Simulation summary

Calculations on an ordered monolayer of the thiol C12H26S (R-SH → RS* + ½ H2, R = dodecyl) on clean Ni(111) single-crystal surface (surface density 5.5 molecules per nm², 2 in each cell) with rev-vdW-DF2 (remark: this kind of calculation missed its lab check; such changes were mostly too negative; not fully relaxed) yield a change in work function on coating of -1.76 eV.
Calculations on a free-standing 2.98 nm thick (100) film of ZrN [Fm-3m] (13 atomic layers) with PBEsol on rescaled r²SCAN geometries (remark: not checked against measurements) yield an excess energy over the bulk crystal (0 K) of 0.079 eV/atom and an excess energy per nominal surface area (0 K) of 1.59 J/m².
Calculations on a Si dangling bond (backed by two Si and one Ge, a centre of the Pb family) near the interface of SiO2 on Si0.75Ge0.25(001) strained to Si (0.9 Å into the Si0.75Ge0.25 from interface 1, total charge 0, reaction: Si-H + NH3 → Si-NH2 + H2) with HSE06 + transition-state theory with a kT/h prefactor (remark: one path at one site in one model; not checked against measurements) yield a log10 of the zero-point-corrected forward rate per second (at 125 °C) of -3.5, a log10 of the zero-point-corrected forward rate per second (at 400 °C) of 3.4, a log10 of the zero-point-corrected reverse rate per second (at 125 °C) of -3.4 and a log10 of the zero-point-corrected reverse rate per second (at 400 °C) of 3.5.
Calculations on 2H-MoTe2:F (P63/mmc, 6.25% Te-site substitution, [F] = 1.6×10²¹ cm⁻³) (layered bulk, q = 0 dopants in a periodic supercell, cell fixed at the host r2SCAN+rVV10 lattice, dopant site 3m, spin-orbit coupling not included) with LAK on r²SCAN+rVV10 geometries (remark: not checked against measurements) yield a calculated band gap of the undoped host of 0.941 eV.
With hybrid DFT (HSE06), we obtain for the complex formed by a Zr-for-Al substitution and an Al vacancy in 2H-aluminium nitride (charge 0, spin 1, about Cs symmetry, nucleus: Al with 4 N at 1.87 to 1.89 Å, 1.87 Å from the atom with the most spin, mean of 2 alike, the higher in isotropic coupling's size of 2 such) (remark: the isotropic part lacks core polarization) a principal ²⁷Al hyperfine value (smallest in size) of -13.7 MHz, a principal ²⁷Al hyperfine value (middle in size) of -15.3 MHz and a principal ²⁷Al hyperfine value (largest in size) of -15.6 MHz.
Calculations on the band of the antisymmetric W-C stretch of C bonded to O, Ru and three W (one mode per cell) at the reacting site after the step Ru(dmbd)(CO)3 → Ru(dmbd)(CO)2* + CO* (dmbd = 2,3-dimethylbutadiene) on bare W(110) (1.1 nm² cell) with rev-vdW-DF2 (remark: the product may have lower forms) yield a mean length of the stretching bonds of 2.147 Å.
Calculations on an F atom (bonded to Mo, and to Mg of the surface; one of 4 alike) of intact adsorbed MoF6 on clean MgO(100) (θ = 0.71 nm⁻²) with r²SCAN ΔSCF on r²SCAN+rVV10 geometries (remark: not checked against measurements; a bond of the surface opens; less sure, as electrons probably drifted into a level that the hole pulls down) yield a core-level F 1s binding-energy shift (relative to F bonded to Mo in gaseous MoF6) of -3.21 eV and a final-state (screening) part of the F 1s shift (relative to F bonded to Mo in gaseous MoF6) of -1.11 eV.
Calculations on the complex formed by a Cl-for-O substitution and a Sc-for-Zr substitution in monoclinic zirconium(IV) oxide [No. 14] (charge +1, spin 1/2, on the O site with 3 Zr at a mean 2.09 Å, about C1 symmetry, nucleus: Zr with 7 O at 2.06 to 2.26 Å, 2.26 Å from the atom with the most spin) with PBEsol on HSE06 geometries (remark: this charge is never the stable one) yield a quadrupole coupling eQVzz/h of ⁹¹Zr of -26.9 MHz and a net spin on the atom (in its Voronoi cell) of -0.006 electrons.
With r²SCAN+rVV10, we obtain for the reaction O-Si(OEt)3* → O-SiH(OEt)2* + MeCH=O (β-hydride elimination; following O-H* + Si(OEt)4 → O-Si(OEt)3* + EtOH; the grafted Si is bonded to one O of the surface) on hydroxylated (101) surface of α-cristobalite SiO2, 4.9 OH nm⁻², all single silanols (lateral cell area of 1.63 nm²) a Si-H distance at the transition state (a bond that the reaction forms) of 1.57 Å, a C-H distance at the transition state (a bond that the reaction breaks) of 1.63 Å, a Si-O distance at the transition state (a bond that the reaction breaks) of 2.01 Å and a lower bound on the transition state's imaginary frequency of 432 cm-1.
With LAK on r²SCAN geometries, we obtain for a Ga atom (bonded to 6 O at 1.92 to 2.16 Å) in amorphous multicomponent oxide with In, Ga and Zn cations in a mole ratio of 1:2:1 (quenched structure 8, no defects) (remark: such values missed their lab check; a learned potential made the glass) a quadrupole coupling C_Q of ⁷¹Ga of -8.5 MHz.
With r²SCAN+rVV10, we obtain for Li-B co-doped wurtzite ZnO with 8.33% Li and 8.33% B on the cation sites (zero stress, one Zn40Li4B4O48 SQS supercell, coherent switching path through the planar layered-hexagonal structure) a mean travel of the anions relative to the cations of 1.236 Å and an effective charge of an anion over its travel of -2.02 e.
Calculations on InAs (indium monoarsenide) [No. 216] (constant hydrostatic P = 4 GPa, tension ∥ [111], other σ_ij relaxed, σ and ε referenced to the state under P alone) with DFT (r2SCAN) (remark: on a k-mesh that may miss the band edges) yield a calculated band gap (at 23.8% tensile strain) of 0.00 eV and a calculated band gap (at 25% tensile strain) of 0.00 eV.